BEEF-vdW gives Mn₆Co₅Ni [Immm] (remark: doubtful: it includes the strain energy of another functional's geometry) a heat of formation of -0.1 eV/atom.

DFT-PBEsol predicts that ordered Sc₂Te₂.₇₅Se₀.₂₅ [C2] has a heat of formation of -1.3 eV/atom.

PET-OMAD-S+D3(BJ) (machine-learned potential) predicts that ordered SbTeSe₀.₇₅S₀.₂₅ [P1] has a heat of formation of -0.1 eV/atom.

DFT-PBEsol predicts that VCr₅Pd₂ [P4̄m2] has a heat of formation of 0.1 eV/atom.